## cubic N₄Te₆ (F4̄3m, #216), nonmagnetic calculation
r²SCAN+rVV10 results
mass density: 5.35 g/cc
cohesive energy: 2.53 eV atom⁻¹
density of states at the Fermi level: 0.528 per eV per atom

## trigonal YSiI (P3̄m1, #164)
r²SCAN+rVV10 results
mass density: 4.92 g/cc
E_compound − E_competing phases: -11 meV/atom
cohesive energy: 4.71 eV atom⁻¹
density of states at the Fermi level: 0.26 per eV per atom

## orthorhombic TmRuSn₂ (Cmcm, #63)
r2SCAN results
mass density: 9.96 g/cc
E_compound − E_competing phases: 1 meV/atom
density of states at the Fermi level: 0.36 per eV per atom

## tetragonal ordered Sr₀.₅Ca₀.₅S (P4/mmm, #123)
r2SCAN results
mass density: 3.13 g/cc
E_compound − E_competing phases: 32 meV/atom
cohesive energy: 4.88 eV atom⁻¹

## PdRh2Te6 (C2/m)
r²SCAN+rVV10 results
mass density: 8.15 g/cc
E_compound − E_competing phases: 29 meV/atom
cohesive energy: 3.86 eV atom⁻¹
density of states at the Fermi level: 0.37 per eV per atom

## ZrTi16Fe15 (Fm-3m)
r2SCAN results
mass density: 6.31 g/cc
E_compound − E_competing phases: 68 meV/atom
cohesive energy: 4.85 eV atom⁻¹
density of states at the Fermi level: 0.56 per eV per atom

## Sr2La2O5 (Cmce)
r2SCAN results
mass density: 6.17 g/cc
E_compound − E_competing phases: 60 meV/atom
cohesive energy: 6.16 eV atom⁻¹

## cubic ordered In₀.₇₅Ga₀.₂₅P (P4̄3m, #215)
r2SCAN results
mass density: 4.60 g/cc
E_compound − E_competing phases: 19 meV/atom
cohesive energy: 3.34 eV atom⁻¹

## triclinic WTe₈Se₇O₃₂ (P1, #1)
r2SCAN results
mass density: 4.88 g/cc
E_compound − E_competing phases: 68 meV/atom
cohesive energy: 3.76 eV atom⁻¹

## hexagonal ordered Ti₂Ga₀.₅Al₀.₅N (P6̄m2, #187)
r2SCAN results
mass density: 5.06 g/cc
E_compound − E_competing phases: 0 meV/atom
cohesive energy: 5.64 eV atom⁻¹
density of states at the Fermi level: 0.44 per eV per atom

## hexagonal Cu₆ZnSi (P6̄m2, #187)
r2SCAN results
mass density: 8.41 g/cc
E_compound − E_competing phases: 11 meV/atom
cohesive energy: 3.76 eV atom⁻¹
density of states at the Fermi level: 0.29 per eV per atom

## HgZn3Te4 (Pmn21)
r²SCAN+rVV10 results
mass density: 6.36 g/cc
E_compound − E_competing phases: 9 meV/atom
cohesive energy: 2.41 eV atom⁻¹

## monoclinic calcium pyrotantalate (Ca₂Ta₂O₇) (P2₁, #4)
r2SCAN results
mass density: 6.55 g/cc
E_compound − E_competing phases: -9 meV/atom
cohesive energy: 6.96 eV atom⁻¹

## trigonal LaAlTeO₆ (P312, #149)
r2SCAN results
mass density: 5.54 g/cc
E_compound − E_competing phases: -25 meV/atom
cohesive energy: 5.57 eV atom⁻¹

## Cu2SeCl (I-42d)
HSE06+D3 results
mass density: 5.07 g/cc
E_compound − E_competing phases: 116 meV/atom

## orthorhombic EuNiN (Pnma, #62)
r2SCAN results
mass density: 7.86 g/cc
E_compound − E_competing phases: 18 meV/atom
cohesive energy: 4.68 eV atom⁻¹
density of states at the Fermi level: 0.71 per eV per atom

## Co2Si-type distrontium germanide
r2SCAN results
mass density: 4.07 g/cc
E_compound − E_competing phases: -59 meV/atom
cohesive energy: 3.14 eV atom⁻¹

## SrLaMgTaO6 (Pc)
r2SCAN results
mass density: 6.92 g/cc
E_compound − E_competing phases: -10 meV/atom
cohesive energy: 6.63 eV atom⁻¹

## Ti3PdZn2 (P4mm)
r2SCAN results
mass density: 6.82 g/cc
E_compound − E_competing phases: 25 meV/atom
cohesive energy: 3.86 eV atom⁻¹
density of states at the Fermi level: 0.52 per eV per atom

## monoclinic SrPt₄P₆ (C2/c, #15)
r²SCAN+rVV10 results
mass density: 9.23 g/cc
E_compound − E_competing phases: -19 meV/atom
cohesive energy: 5.26 eV atom⁻¹

## orthorhombic Sr₄CoNbO₈ (Cmmm, #65)
r2SCAN results
mass density: 5.58 g/cc
E_compound − E_competing phases: -28 meV/atom
cohesive energy: 5.79 eV atom⁻¹

## tetragonal DyNi₂As₂ (I4/mmm, #139)
PBEsol results
mass density: 9.23 g/cc
density of states at the Fermi level: 0.34 per eV per atom

## orthorhombic magnesium metaborate (MgB₂O₄) (Pbcn, #60)
r2SCAN results
mass density: 2.69 g/cc
E_compound − E_competing phases: 67 meV/atom
cohesive energy: 6.30 eV atom⁻¹

## cubic ordered ZnSe₀.₂₅S₀.₇₅ (P4̄3m, #215)
r2SCAN results
mass density: 4.46 g/cc
E_compound − E_competing phases: 8 meV/atom
cohesive energy: 3.10 eV atom⁻¹

## tetragonal Zn₂GeSe₄ (I4̄2m, #121)
r2SCAN results
mass density: 5.02 g/cc
E_compound − E_competing phases: 10 meV/atom
cohesive energy: 3.03 eV atom⁻¹

## monoclinic Sr₃Te₄ (C2/m, #12)
r²SCAN+rVV10 results
mass density: 4.78 g/cc
cohesive energy: 3.88 eV atom⁻¹

## half-Heusler DyPtBi
r2SCAN results
mass density: 12.59 g/cc
E_compound − E_competing phases: -183 meV/atom
density of states at the Fermi level: 0.01 per eV per atom

## trigonal manganese(II) bromide (MnBr₂) (P3̄m1, #164)
r²SCAN+rVV10 results
mass density: 4.48 g/cc
cohesive energy: 3.35 eV atom⁻¹
experimental value: density 4.385 g/cm³ (CdI2 type, 298 K, pycnometry in toluene), cohesive energy 3.09 eV per atom (heats of formation)

## rhombohedral yttrium oxyfluoride
r2SCAN results
mass density: 5.24 g/cc
E_compound − E_competing phases: -28 meV/atom
experimental value: density 5.23 g/cm³ (rhombohedral, powder, X-ray density, X-ray diffraction)

## tetragonal Hg₂GeTe₄ (I4̄, #82)
r²SCAN+rVV10 results
mass density: 7.17 g/cc
E_compound − E_competing phases: -17 meV/atom
cohesive energy: 2.35 eV atom⁻¹

## monoclinic Zn₁₆Hf₇OsO₃₂ (C2/m, #12)
r²SCANh results
mass density: 7.08 g/cc
E_compound − E_competing phases: 73 meV/atom

## SrLa2Cu6 (P6/mmm)
r2SCAN results
mass density: 6.54 g/cc
E_compound − E_competing phases: 28 meV/atom
cohesive energy: 3.80 eV atom⁻¹
density of states at the Fermi level: 0.61 per eV per atom